orthorhombic CuPdPtSe$_{4}$ (#74); r²SCAN; ρλ along the worst axis: 25.8 ×10⁻¹⁶ Ω m²
ZrCoAs2 (P4/nmm); r²SCAN; ρλ along the worst axis: 52.9 ×10⁻¹⁶ Ω m²
tetragonal Ti$_{2}$CuAs$_{3}$ (#115); r²SCAN; ρλ along the worst axis: 25.2 ×10⁻¹⁶ Ω m²
orthorhombic CuHfSnS$_{4}$ (#74); r²SCAN; ρλ along the worst axis: 49.0 ×10⁻¹⁶ Ω m²